{"compound": "breakdown of HCOOH* into HCO* and OH* on an Ir(111) surface carrying a preadsorbed Cl layer of 7.8 atoms per nm²", "system": "slab area 1.03 × 10⁻¹⁴ cm² per cell", "method": "r2SCAN+rVV10//rev-vdW-DF2", "remark": "the same calculation in rev-vdW-DF2 missed its lab check on clean surfaces' barriers; the layer rearranges into a higher form than its reference, and a lower one may exist; the search may have missed a lower arrangement of the layer; it binds differently on the clean surface", "energy of the transition state less that on the clean surface, both relative to the gas [eV]": 1.28}
{"compound": "reaction Rh(Me-amd)(CO)2* → Rh(Me-amd)(CO)* + CO* on Rh(111) precovered with 1.9 Me-amd per nm²", "system": "1.57 nm² cell, Me-amd: N,N'-dimethylacetamidinate", "method": "r2SCAN+rVV10//rev-vdW-DF2", "remark": "the same calculation in rev-vdW-DF2 missed its lab check on clean surfaces' barriers; the slab's lower magnetic state isn't used; it binds differently on the clean surface", "energy of the transition state less that on the clean surface, both relative to the gas [eV]": 0.47}
{"compound": "dissociation of adsorbed MoCl₅ into adsorbed MoCl₄ and Cl on CH₃-precovered Mo(321) (7.2 CH₃ per nm²)", "system": "slab area 1.11 × 10⁻¹⁴ cm² per cell", "method": "RPBE//rev-vdW-DF2", "remark": "the layer rearranges into a higher form than its reference, and a lower one may exist; the search may have missed a lower arrangement of the layer; the clean surface's value is doubtful", "energy of the transition state less that on the clean surface, both relative to the gas [eV]": 5.76}
{"compound": "reaction AlH3(N(CH3)3)* → AlH2(N(CH3)3)* + H* on Ru(0001) precovered with 3.1 Me-amd per nm²", "system": "1.59 nm² cell, Me-amd: N,N'-dimethylacetamidinate", "method": "optB88-vdW//rev-vdW-DF2", "remark": "the same calculation in rev-vdW-DF2 missed its lab check on clean surfaces' barriers; the clean surface's cell may differ in width", "energy of the transition state less that on the clean surface, both relative to the gas [eV]": 1.91}